At the r2SCAN+rVV10 with HSE06 band edges level, Cu₃TaS₄(110)/La₂Zr₂O₇(110) shows a valence offset (film less substrate) of 2.13 eV and a conduction offset (film less substrate) of -0.57 eV. According to r2SCAN+rVV10, F-43m AlSb(111)A on F-43m InP(111)B, fit 4 (remark: not checked against measurements) has a valence offset (film less substrate) of 0.77 eV and a conduction offset (film less substrate) of 0.98 eV.